- HF-covered Ge(100), 4.7 molecules/nm² adsorbed on the clean p(2×2) buckled-dimer reconstruction, removal of one surface atom as GeF(g), 1.28 nm² cell: r2SCAN+rVV10 (remark: not checked against measurements; a rebuilt layer, which a real surface needn't reach; an upper bound) lowest-energy removal cost among the sites examined, any ligands taken off the surface 5.08 eV
- aluminum (100) surface, bare before adsorption, with 25.1 × 10¹⁴ F atoms/cm² adsorbed, removal of one surface atom as Al(g), 1.27 nm² cell: r2SCAN+rVV10 (remark: not checked against measurements; a rebuilt layer, which a real surface needn't reach; an upper bound) lowest-energy removal cost among the sites examined, any ligands taken off the surface 4.54 eV
- (10-10) face of beta-Si3N4, initially unpassivated, after 2.3 N per square nanometer are each substituted with 3 F, removal of one surface atom as SiF4(g), 1.32 nm² cell: r2SCAN+rVV10 (remark: not checked against measurements; a rebuilt layer, which a real surface needn't reach; an upper bound) lowest-energy removal cost among the sites examined, any ligands taken off the surface 9.67 eV
- 4H-SiC(0001), with one H on each top Si atom, after adsorbing 4.1 HCl per nm², removal of one surface atom as CCl4(g), 0.98 nm² cell: HSE06//r2SCAN+rVV10 (remark: not checked against measurements; a rebuilt layer, which a real surface needn't reach; an upper bound; on the hexagonally stacked one of this polytype's two terraces) lowest-energy removal cost among the sites examined, any ligands taken off the surface 10.88 eV
- copper (110) surface, bare before adsorption, with 5.6 × 10¹⁴ H atoms/cm² adsorbed, removal of one surface atom as CuH(g), 0.72 nm² cell: RPBE//r2SCAN+rVV10 (remark: not checked against measurements; an upper bound) lowest-energy removal cost among the sites examined, any ligands taken off the surface 2.70 eV
- originally adsorbate-free amorphous HfO2 following an uptake of 10.0 HCl per nm², removal of one surface atom as H2O(g), 1.20 nm² cell: r2SCAN+rVV10 (remark: not checked against measurements; a rebuilt layer, which a real surface needn't reach; an upper bound; one patch of a glass that a learned potential made) lowest-energy removal cost among the sites examined, any ligands taken off the surface 1.02 eV
- Ru(0001) surface with a (2×2) quarter-monolayer oxygen overlayer at hcp sites and 23.8 subsequently adsorbed fluorine atoms per nm², removal of one surface atom as RuO2F2(g), 1.01 nm² cell: rev-vdW-DF2//r2SCAN+rVV10 (remark: not checked against measurements; a rebuilt layer, which a real surface needn't reach; an upper bound) lowest-energy removal cost among the sites examined, any ligands taken off the surface 3.63 eV
- Si0.5Ge0.5(100)-2×1 with one H per dimer atom, post-adsorption of 2.4 HCl/nm², removal of one surface atom as GeH2(g), 1.23 nm² cell: RPBE//r2SCAN+rVV10 (remark: not checked against measurements; a rebuilt layer, which a real surface needn't reach; an upper bound; one random arrangement of the alloy) lowest-energy removal cost among the sites examined, any ligands taken off the surface 1.84 eV
- initially bare monoclinic ZrO2 (-111) surface at a HBr coverage of 1.5 nm⁻², removal of one surface atom as H2O(g), 1.33 nm² cell: r2SCAN+rVV10 (remark: not checked against measurements; an upper bound) lowest-energy removal cost among the sites examined, any ligands taken off the surface 2.79 eV
- initially bare Si(111), with adatoms and rest atoms (2×2), after adsorbing 10.4 H per nm², removal of one surface atom as SiH2(g), 1.53 nm² cell: r2SCAN+rVV10 (remark: not checked against measurements; a rebuilt layer, which a real surface needn't reach; an upper bound) lowest-energy removal cost among the sites examined, any ligands taken off the surface 3.02 eV
- O-precovered Mo(110) (θ_O = 0.5 ML, 2×1, threefold hollows) after F adsorption to a coverage of 21.5 nm⁻², removal of one surface atom as MoOF4(g), 1.12 nm² cell: r2SCAN+rVV10 (remark: not checked against measurements; a rebuilt layer, which a real surface needn't reach; an upper bound) lowest-energy removal cost among the sites examined, any ligands taken off the surface 2.83 eV
- rearranged form of amorphous Al2O3 with OH, after replacing 3.6 OH per nm² by Br, removal of one surface atom as AlBr3(g), 1.11 nm² cell: HSE06//r2SCAN+rVV10 (remark: not checked against measurements; a rebuilt layer, which a real surface needn't reach; an upper bound; one patch of a glass that a learned potential made) lowest-energy removal cost among the sites examined, any ligands taken off the surface 5.38 eV
- α-cristobalite SiO2(101) with 4.9 × 10^14 cm⁻² single silanols, after adsorbing 3.7 × 10^14 cm⁻² HF, removal of one surface atom as H2O(g), 1.63 nm² cell: rev-vdW-DF2//r2SCAN+rVV10 (remark: not checked against measurements; an upper bound) lowest-energy removal cost among the sites examined, any ligands taken off the surface 0.75 eV
- initially bare amorphous InGaZnO4, after adsorbing 6.0 HBr per nm², removal of one surface atom as H2O(g), 1.16 nm² cell: HSE06//r2SCAN+rVV10 (remark: not checked against measurements; a rebuilt layer, which a real surface needn't reach; an upper bound; one patch of a glass that a learned potential made) lowest-energy removal cost among the sites examined, any ligands taken off the surface 1.26 eV
- rearranged form of bare β-Ga2O3(010), after adsorbing 7.3 H per nm², removal of one surface atom as H2O(g), 1.37 nm² cell: rev-vdW-DF2//r2SCAN+rVV10 (remark: not checked against measurements; a rebuilt layer, which a real surface needn't reach; an upper bound) lowest-energy removal cost among the sites examined, any ligands taken off the surface 1.67 eV
- H-covered TiN(100) at a coverage of 2.8 H atoms/nm², starting from the clean surface, removal of one surface atom as TiH(g), 0.71 nm² cell: RPBE//r2SCAN+rVV10 (remark: not checked against measurements; an upper bound) lowest-energy removal cost among the sites examined, any ligands taken off the surface 7.17 eV